A-type La₂O₃, nearest-neighbor Al_{La}–Ge_{La} pair, charge -1, atom: Al with 4 O at 1.77 to 1.83 Å, part of the defect / DFT-r2SCAN / Bader charge of Al (ground state) 2.47 e
wurtzite AlN in P63mc, Zn on Al's site next to a vacancy of N, charge -2, atom: Al with 3 N at 1.90 to 1.94 Å and 1 Zn at 2.62 Å, 1.9 Å from the defect / DFT-r2SCAN (remark: leaves out electrons in basins with no nucleus) / Bader charge of Al (ground state) 1.77 e / change in the Bader charge of Al (from the perfect crystal) -0.64 e
rhombohedral perovskite AlLaO₃, nearest-neighbor V_{O}–Hᵢ pair, charge +1, atom: Al with 5 O at 1.83 to 1.88 Å, 2.0 Å from the defect / DFT-r2SCAN (remark: the H fills the vacancy) / Bader charge of Al (ground state) 2.49 e / change in the Bader charge of Al (from the perfect crystal) -0.03 e
Al₂O₃ (amorphous, 7.2 surface F per nm²), surface Al atom (bonded to F and 4 O, and to C of the adsorbate; 1.8 Å below the adsorbate-free surface's top heavy atom) beside intact adsorbed CF2, coverage 0.90 per nm² / r2SCAN on r2SCAN+rVV10 geometries (remark: one small patch, and a learned potential made the glass; the surface is metastable, as it has a lower form; at best metastable, as a reacted form is lower) / Bader charge of Al (ground state) 2.51 e / Bader charge of Al (with the core hole, counting its charge) 2.94 e